Computed values

H-capped Si(110) (one H per first-layer Si) functionalized with 2.4 F per nm² by displacement of H, recoil ejection of F from the surface, PKA: outermost F with 1 F–Si bond to the surface, E_PKA = 7.028 eV, direction: outward normal, cell: 1.25 nm², temperature: 0 K, one trajectory / r2SCAN molecular dynamics / F rise (t = 6.6 fs): 0.54 Å / F rise (t = 14.26 fs): 1.06 Å / F rise (t = 23.14 fs): 1.57 Å / F rise (t = 33.64 fs): 2.04 Å / F rise (t = 47.14 fs): 2.55 Å / F rise (t = 62.14 fs): 3.02 Å